Calculated properties

Within PBEsol ΔSCF on r²SCAN geometries, Bi on Y's site in cubic Y2O3 in Ia-3 (charge 0, on the Y site with 6 O at 2.28 Å, atom: O with 3 Y at 2.24 to 2.34 Å and 1 Bi at 2.37 Å, 2.4 Å from the defect) (remark: such values missed their lab check) is found to have an O 1s binding energy shift with respect to the pristine bulk of -0.04 eV.

Within HSE06 ΔSCF on r²SCAN+rVV10 geometries, an O atom (in a molecule with no bond to the surface; bonded to H and P; donating an H bond to O; one of 2 alike) of intact adsorbed BuPO3H2 on hydroxylated α-Al2O3(0001), with 15.3 bridging OH per nm² (coverage 0.73 per nm²) (remark: not checked against measurements) is found to have a core-level O 1s binding-energy shift (relative to O bonded to H and P in gaseous BuPO3H2) of -2.73 eV.

The O atom (of those within 4 Å) whose 1s level changes most at an O vacancy (charge +2) in a-In-Zn-O (cation ratio In:Zn = 1:2) was studied in r²SCAN ΔSCF (remark: not checked against measurements; a learned potential made the glass; without the cell's charged background, about 0.2 eV higher per unit of positive charge; some sites aren't minima in HSE06; some sites include a lasting rearrangement of the glass), where its O 1s core-level shift (CLS) averaged over 31 sites and referenced to the mean O binding energy in the defect-free film equals 0.31 eV, its O 1s core-level binding energy shift relative to the O average in the defect-free film (minimum over 31 sites) equals -0.88 eV, its Eb(O 1s, highest of 31 sites) − Eb(O 1s, defect-free film mean) equals 1.01 eV, its site-averaged oxygen 1s core-electron binding energy shift (ΔCEBE) for the 3 sites bonded to 2 indium and 1 zinc atoms, relative to the oxygen mean in the defect-free film equals -0.06 eV, its site-averaged oxygen 1s core-electron binding energy shift (ΔCEBE) for the 8 sites bonded to 2 indium and 2 zinc atoms, relative to the oxygen mean in the defect-free film equals 0.29 eV and its site-averaged oxygen 1s core-electron binding energy shift (ΔCEBE) for the 10 sites bonded to 1 indium and 3 zinc atoms, relative to the oxygen mean in the defect-free film equals 0.45 eV.

An O atom (bonded to 2 Si at 1.62 to 1.65 Å with an angle of 132°; 3.1 Å from the defect's centre; 1.5 Å into the amorphous SiO2 from the interface) at a Si dangling bond (backed by two Si and one Ge, a centre of the Pb family) (charge 0; spin moment 1 μB; 0.9 Å into the Si0.5Ge0.5 from the interface) in a stack of SiO2 on Si0.5Ge0.5(001) strained to Si was studied in r²SCAN ΔSCF on HSE06 geometries (remark: atoms' shifts narrowly missed their lab check; one small model of the interface; the alloy is an ordered stand-in; the mean of any spin-split line), where its O 1s core-level shift relative to the same atom in the defect-free structure equals -0.07 eV.

An O atom (neighbours Ga at 1.84 Å (which has 4 O), In at 2.11 Å (6 O), In at 2.14 Å (5 O); 2.73 Å from the defect) at an O vacancy (charge 0; the missing O was bonded to 1 In and 2 Ga; nearest metals In at 1.7 Å, Ga at 1.8 Å, Ga at 2.6 Å, Ga at 3.1 Å and In at 3.8 Å) in amorphous 3:2:1 indium-gallium-zinc oxide was studied in r²SCAN ΔSCF (remark: not checked against measurements; a learned potential made the glass), where its O 1s core-level shift (CLS) from the mean O binding energy in the pristine film equals 0.01 eV.

Within HSE06 ΔSCF on r²SCAN+rVV10 geometries, an O atom (bonded to O and Si of the surface) of adsorbed atomic O on F/a-SiO2 at 4.1 F atoms nm⁻² (coverage 0.69 per nm²) (remark: not checked against measurements; one small patch, and a learned potential made the glass; the surface is metastable, as it has a lower form; a bond of the surface opens; less sure, as electrons probably drifted into a level that the hole pulls down) is found to have an EB(O 1s) − EB(O 1s of O bonded to 2 H in gas-phase H2O) of -0.05 eV.

An O atom (bonded to 2 Si at 1.60 to 1.62 Å with an angle of 153°; 3.3 Å from the defect's centre; 3.0 Å into the amorphous SiO2 from the interface at the Ga face (0001) of GaN) at a Ga dangling bond (backed by three N) with added F (charge 0; at the interface at the Ga face (0001) of GaN) in a stack of SiO2 on polar-face GaN was studied in PBEsol ΔSCF on HSE06 geometries (remark: atoms' shifts narrowly missed their lab check; one small model of the interface), where its O 1s core-level shift relative to the same atom in the defect-free structure equals -0.21 eV, its O 1s core-level shift in the initial-state approximation, with respect to the same atom in the absence of the defect equals -0.30 eV and its O 1s chemical shift due to final-state effects, relative to the same atom in the defect-free system equals 0.09 eV.

Within HSE06 ΔSCF, an O atom (bonded to 1 H at 0.97 Å, 1 Si at 1.73 Å and 1 Al at 1.93 Å; bonded to the added H; 0.8 Å into the amorphous Al2O3 from the interface at the Si face (0001) of 4H-SiC) at interstitial H (charge +1; 1.2 Å into the amorphous Al2O3 from the interface at the Si face (0001) of 4H-SiC) in a stack of Al2O3 layer on the 4H-SiC(0001) surface (remark: atoms' shifts narrowly missed their lab check; one small model of the interface) is found to have an O 1s binding energy shift relative to the average inside the defect-free amorphous Al2O3 of 1.81 eV.

Within HSE06 ΔSCF on r²SCAN geometries, an O atom (neighbours Ga at 1.82 Å (which has 4 O), Ga at 1.96 Å (5 O), In at 2.04 Å (5 O)) in a-In-Ga-O (cation ratio In:Ga = 1:5) (defect-free, quenched sample 3) (remark: not checked against measurements; a learned potential made the glass) is found to have an O 1s core-level shift (CLS) from the mean O binding energy in the pristine film of -0.43 eV.

The complex formed by a vacant oxygen site and a vacant oxygen site (Vac_O–Vac_O) in zircon (ZrSiO4) (charge -2, atom: O with 1 Si at 1.59 Å and 1 Zr at 2.02 Å, 4.3 Å from the defect) was studied in HSE06 ΔSCF on r²SCAN geometries (remark: such values missed their lab check), where its O 1s binding energy shift with respect to the pristine bulk equals -1.31 eV.

Within PBEsol ΔSCF on HSE06 geometries, an O atom (bonded to 1 H at 1.00 Å and 1 Si at 1.59 Å with an angle of 117°; 3.3 Å from the defect's centre; 4.0 Å into the amorphous SiO2 from the interface) at a Si dangling bond (backed by three O) with added S (charge -1; 2.9 Å into the amorphous SiO2 from the interface) in a stack of SiO2 layer on the (001) surface of silicon (remark: atoms' shifts narrowly missed their lab check; one small model of the interface) is found to have an O 1s core-level shift relative to the same atom in the defect-free structure of -1.58 eV, an O 1s core-level shift in the initial-state approximation, with respect to the same atom in the absence of the defect of -1.13 eV and an O 1s chemical shift due to final-state effects, relative to the same atom in the defect-free system of -0.45 eV.

An O atom (neighbours Ga at 1.85 Å (which has 4 O), Zn at 1.91 Å (4 O), Zn at 2.04 Å (4 O), Zn at 2.09 Å (4 O)) in amorphous Ga-Zn oxide (Ga:Zn = 1:5) (defect-free, quenched sample 5) was studied in HSE06 ΔSCF on r²SCAN geometries (remark: not checked against measurements; a learned potential made the glass), where its O 1s core-level shift (CLS) from the mean O binding energy in the pristine film equals 0.42 eV.

Within HSE06 ΔSCF, an O atom (bonded to 3 Al at 1.76 to 2.09 Å; 2.2 Å from the defect's centre; 3.4 Å into the amorphous Al2O3 from the interface) at an O vacancy (charge 0; 1.2 Å into the amorphous Al2O3 from the interface) in a stack of Al2O3 on InGa3Zn2O8 (both amorphous) (remark: atoms' shifts narrowly missed their lab check; one small model of the interface; includes a wider rearrangement of the stack; atoms move off their sites) is found to have an O 1s core-level shift relative to the same atom in the defect-free structure of 0.47 eV.

An O atom (bonded to 3 Al at 1.75 to 1.82 Å; 3.5 Å from the defect's centre; 3.4 Å into the amorphous Al2O3 from the interface) at an O vacancy with added 2 H (charge +2; 0.4 Å into the amorphous Al2O3 from the interface) in a stack of amorphous Al2O3 on amorphous SiO2 was studied in r²SCAN ΔSCF on HSE06 geometries (remark: atoms' shifts narrowly missed their lab check; one small model of the interface; includes a wider rearrangement of the stack), where its O 1s binding energy shift relative to the average inside the defect-free amorphous Al2O3 equals 1.91 eV.

Within HSE06 ΔSCF on r²SCAN geometries, an O atom (neighbours Ga at 1.84 Å (which has 4 O), Ga at 1.90 Å (4 O), In at 2.11 Å (5 O); 2.45 Å from the defect) at an O vacancy (charge +2; the missing O was bonded to 2 In and 2 Ga; nearest metals Ga at 2.3 Å, In at 2.4 Å, Ga at 2.4 Å, In at 2.4 Å and Ga at 3.3 Å) in a-In-Ga-O (cation ratio In:Ga = 1:2) (remark: not checked against measurements; a learned potential made the glass; without the cell's charged background, about 0.2 eV higher per unit of positive charge) is found to have an O 1s core-level shift (CLS) from the mean O binding energy in the pristine film of 0.34 eV.

Within r²SCAN ΔSCF on HSE06 geometries, an O atom (bonded to 2 Si at 1.62 to 1.66 Å with an angle of 129°; 5.2 Å from the defect's centre; 0.8 Å into the amorphous SiO2 from the interface) at interstitial H (charge 0; spin moment 1 μB; 0.9 Å into the amorphous SiO2 from the interface) in a stack of SiO2 on Si0.75Ge0.25(001) biaxially strained to the Si lattice constant (remark: atoms' shifts narrowly missed their lab check; one small model of the interface; the alloy is an ordered stand-in; the mean of any spin-split line) is found to have an O 1s core-level shift relative to the same atom in the defect-free structure of -0.06 eV.

Within HSE06 ΔSCF on r²SCAN geometries, an O atom (of a hydroxyl; neighbours Zn at 2.06 Å (which has 4 O), In at 2.28 Å (5 O), In at 2.38 Å (5 O); H at 0.981 Å; 0.98 Å from the defect) at interstitial H (charge +1; as a hydroxyl; nearest metals Zn at 2.4 Å, In at 2.7 Å, In at 2.7 Å, Zn at 2.9 Å and Zn at 3.0 Å) in amorphous 2:1:3 indium-gallium-zinc oxide (remark: a learned potential made the glass; without the cell's charged background, about 0.2 eV higher per unit of positive charge) is found to have an O 1s core-level shift (CLS) from the mean O binding energy in the pristine film of 1.53 eV.

An O atom (bonded to 2 Si at 1.58 to 1.69 Å with an angle of 145°; 2.2 Å from the defect's centre; 0.9 Å into the amorphous SiO2 from the interface at the C face (000-1) of 4H-SiC) at interstitial H (charge -1; 0.2 Å into the amorphous SiO2 from the interface at the C face (000-1) of 4H-SiC) in a stack of nitrided SiO2 on the polar faces of 4H-SiC was studied in r²SCAN ΔSCF on HSE06 geometries (remark: atoms' shifts narrowly missed their lab check; one small model of the interface; atoms move off their sites), where its O 1s binding energy shift relative to the average inside the defect-free amorphous SiO2 equals -1.85 eV.

Within PBEsol ΔSCF on HSE06 geometries, an O atom (bonded to 3 Al at 1.73 to 1.89 Å; 1.8 Å from the defect's centre; 3.1 Å into the amorphous Al2O3 from the interface) at an O vacancy (charge +2; 1.9 Å into the amorphous Al2O3 from the interface) in a stack of HfO2 on Al2O3 (both amorphous) (remark: atoms' shifts narrowly missed their lab check; one small model of the interface; includes a wider rearrangement of the stack) is found to have an O 1s binding energy shift relative to the average inside the defect-free amorphous Al2O3 of 0.61 eV, an initial-state component of the O 1s binding-energy shift, referenced to the average peak position inside the pristine a-Al2O3 of 0.52 eV and an O 1s CLS, screening part (ref. mean line inside defect-free a-Al2O3) of 0.09 eV.

Within r²SCAN ΔSCF, the O atom (of those within 4 Å) whose 1s level changes most at an O vacancy holding two H (charge 0) in a-Ga-Zn-O (cation ratio Ga:Zn = 1:1) (remark: not checked against measurements; a learned potential made the glass; some sites include a lasting rearrangement of the glass) is found to have an O 1s core-level shift (CLS) averaged over 8 sites and referenced to the mean O binding energy in the defect-free film of 0.05 eV, an O 1s core-level binding energy shift relative to the O average in the defect-free film (minimum over 8 sites) of -0.92 eV, an Eb(O 1s, highest of 8 sites) − Eb(O 1s, defect-free film mean) of 0.54 eV and a 1σ spread of the O 1s core-level binding-energy shift over 8 sites of 0.52 eV.

An O atom (neighbours Ga at 1.88 Å (which has 4 O), Zn at 2.01 Å (4 O), Zn at 2.03 Å (4 O), Zn at 2.03 Å (4 O)) in a-Ga-Zn-O (cation ratio Ga:Zn = 2:1) (defect-free, quenched sample 4) was studied in r²SCAN ΔSCF (remark: not checked against measurements; a learned potential made the glass), where its O 1s core-level shift (CLS) from the mean O binding energy in the pristine film equals 0.26 eV.

Within r²SCAN ΔSCF, an O atom (bonded to 3 Hf at 2.02 to 2.13 Å; 2.7 Å from the defect's centre; 4.5 Å into the monoclinic HfO2(010) from the electrode's outer plane) at interstitial C (2.1 Å into the monoclinic HfO2(010) from the electrode's outer plane) in a stack of TiN(001)/monoclinic HfO2(010)/TiN(001) capacitor (remark: atoms' shifts narrowly missed their lab check; one small model of the interface; the stack has a lower, rebuilt form; includes a wider rearrangement of the stack; atoms move off their sites) is found to have an O 1s core-level shift relative to the same atom in the defect-free structure of -1.19 eV.

A hydroxyl's O at interstitial H (charge +1) in amorphous 1:4:1 indium-gallium-zinc oxide was studied in r²SCAN ΔSCF (remark: a learned potential made the glass; without the cell's charged background, about 0.2 eV higher per unit of positive charge; some sites include a lasting rearrangement of the glass), where its site-averaged oxygen 1s core-electron binding energy shift (ΔCEBE) for the 3 sites bonded to 1 indium and 2 gallium atoms, relative to the oxygen mean in the defect-free film equals 1.47 eV and its mean O 1s binding energy of the 4 sites bound to 1 In, 1 Ga and 1 Zn minus that of all O atoms in the defect-free film equals 1.53 eV.

An O atom (neighbours Zn at 1.98 Å (which has 4 O), In at 2.11 Å (5 O), In at 2.16 Å (5 O), In at 2.22 Å (5 O)) in a-In-Zn-O (cation ratio In:Zn = 2:1) (defect-free, quenched sample 4) was studied in HSE06 ΔSCF on r²SCAN geometries (remark: not checked against measurements; a learned potential made the glass), where its O 1s core-level shift (CLS) from the mean O binding energy in the pristine film equals 0.59 eV.